DFT results

rev-vdW-DF2 run on 1,3-dimethylimidazol-2-ylidene adsorbed on Mo(110), with half a layer of O in threefold hollows (2×1), 0.89 intact molecules per nm² finished: d_min(C_ads-Mo_surf) = 2.29 Å